Computed values

Formula; Space group; Case; Method; Remark; Result
Li2PdAl; F-43m; -; LDA; -; "DOS within ~0.2 eV of EF 0.359 states/eV per atom; avg. Fermi velocity vF 8.582 10⁵ m/s; isotropically averaged Drude plasma energy 7.513 eV; orientationally averaged ρλ figure of merit 8.075 10⁻¹⁶ Ω m²"
Co2YSi2; I4/mmm, no. 139; -; GGA-PBE; -; DOS within ~0.2 eV of EF 0.540 states/eV per atom
B4SbN3; P-43m; -; GGA-PBEsol; -; DOS within ~0.2 eV of EF 0.082 states/eV per atom
CuTi; R-3m, no. 166; -; GGA-PBEsol; -; "DOS within ~0.2 eV of EF 1.241 states/eV per atom; avg. Fermi velocity vF 3.244 10⁵ m/s"
Hg2AsCl; P3m1; -; GGA-PBE; -; DOS within ~0.2 eV of EF 0.174 states/eV per atom
Cu6MoZr; Pmm2, no. 25; -; GGA-PBEsol; -; DOS within ~0.2 eV of EF 0.433 states/eV per atom
Ni6VNb; C2/m, no. 12; +2% uniaxial deformation along [001]; MS2; -; DOS within ~0.2 eV of EF 0.522 states/eV per atom
PtRhAl4; P4/mmm; +4.5% uniaxial strain along [100]; GGA-PBE; -; DOS within ~0.2 eV of EF 0.415 states/eV per atom
GaInSe3; R32, no. 155; -; MS2; doubtful; DOS within ~0.2 eV of EF 0.016 states/eV per atom
SnGeSe4; P2/m, no. 10; -; vdW-DF-cx; doubtful; DOS within ~0.2 eV of EF 0.158 states/eV per atom
Ni3PtGeSi3; Pm, no. 6; +3% strain along [001], no Poisson relaxation; LDA; -; DOS within ~0.2 eV of EF 0.368 states/eV per atom
Pt2In3Ga; P-4m2; +2% uniaxial strain along [100], other dimensions held; GGA-PBE; -; "DOS within ~0.2 eV of EF 0.424 states/eV per atom; elastic strain energy 2.826 meV/atom; stress along the uniaxial loading direction (positive for tension) 2.386 GPa"